{"formula": "CHCNH adsorbed on θ-CuAl₂(101) (Al/Cu-terminated)", "xc": "rev-vdW-DF2", "shortest C–Al bond length between adsorbate and surface [Å]": 2.08, "shortest C–Cu bond length between adsorbate and surface [Å]": 2.18, "shortest N–Al bond length between adsorbate and surface [Å]": 1.96, "shortest N–Cu bond length between adsorbate and surface [Å]": 2.14, "C–H bond length in the adsorbate [Å]": 1.10, "C–C bond length in the adsorbate [Å]": 1.43}